Simulation summary

B2 RuTa (#221); AM05; density of states within about 0.2 eV of the Fermi level: 1.524 states/eV per atom; mean Fermi velocity: 3.503 10⁵ m/s